PBEsol predicts that ZnV$_2$O$_6$ (zinc vanadium oxide) (C2, monoclinic) has an onset of strong absorption (10 per μm) of 2.962 eV, a reflectance at 589 nm of 19.95 %, a refractive index at 589 nm of 2.615, an extinction coefficient at 589 nm of 0.000, a refractive index at 193 nm of 1.572 and an extinction coefficient at 193 nm of 1.638. BLYP predicts that substitutional Al on the Si site in a sheet of SiTe$_2$ (1 in 8) (remark: doubtful: it includes the strain energy of another functional's geometry) has a substitution energy of -0.75 eV. HSEsol predicts that the (101) facet of Fe-Ni compound FeNi$_5$ (P4/mmm, tetragonal) (11.9 Å film) (remark: doubtful: the cells may be in different spin or electronic states, so their differences needn't come from the stated change) has a density of states within about 0.2 eV of the Fermi level of 0.331 states/eV per atom and a spin polarisation near the Fermi level of -32.21 %. PBEsol predicts that substitutional In on the Au site (next to 8 Au and 2 Zn) in Ba-Au-Zn compound BaAu$_{11}$Zn (C2/m, monoclinic) (9.09% In) has a density of states within about 0.4 eV of the Fermi level of 0.267 states/eV per atom. PET-MAD-S 1.6 (machine-learned potential) gives a neutral N interstitial in Ti6VSb2 (P-62m) (27-atom cell, from the pure elements) a defect formation energy of -2.78 eV. r2SCAN+SOC predicts that the (101) facet of Ru-Ir-Ga compound RuIr$_5$Ga$_4$ (P4/mmm, tetragonal) (11.2 Å film) has a density of states within about 0.2 eV of the Fermi level of 0.565 states/eV per atom. r²SCAN predicts that the (010) surface of CoCrP2 (Pmc21) (11.5 Å film) has a density of states within about 0.2 eV of the Fermi level of 0.455 states/eV per atom, a spin polarisation near the Fermi level of -15.27 % and a largest spin moment on one atom of 1.874 μB. r²SCAN predicts that the Ca$_4$NSb$_2$ (100) surface (I4/mmm, tetragonal) (7.1 Å film) has a density of states within about 0.2 eV of the Fermi level of 0.681 states/eV per atom.